Sn-119 Moessbauer spectrometry of VNi₁₄Sn (No. 123) was studied in r2SCAN, where its chemical isomer shift of tin relative to SnO₂ or CaSnO₃ equals 1.24 mm/s, its quadrupole splitting ΔEQ of Sn equals -0.18 mm/s, its electric field gradient (EFG) Vzz at tin nuclei equals 2.16 ×10²¹ V/m² and its Sn quadrupolar asymmetry parameter ηQ equals 0.00. Within r2SCAN, AgC₄PN₄F₂ (No. 57) is found to have a K/μ of 3.91, a compressional wave velocity of 2.59 km s⁻¹, a vt of 1.13 km s⁻¹, a Debye-averaged speed of sound of 1.28 km s⁻¹, a Debye temperature θD of 145 K and a minimum lattice thermal conductivity κ_min of 0.39 W/mK. CrAg₂Au₈ (No. 2) was studied in r2SCAN, where its net spin moment equals 0.00 μ_B/atom. Within r2SCAN, Sc₃Ag₂C (No. 65) is found to have a K0 of 91 GPa. PdSnTe3 (P21/m) was studied in r2SCAN+rVV10, where its DOS at EF with SOC equals 0.39 per eV per atom. V₃CrC (No. 12) was studied in r2SCAN, where its largest sphere-integrated spin magnetisation equals 1.00 Bohr magnetons. Cr₃FeP₄ (No. 6) was studied in r2SCAN, where its d(log moment)/d(log volume) equals 1.52 and its inverse volume compressibility equals 111 GPa. Ca₂H₂Te (No. 139) was studied in r2SCAN, where its electron effective mass in the ab plane equals 0.44 mₑ and its c-axis electron effective mass equals 0.45 mₑ.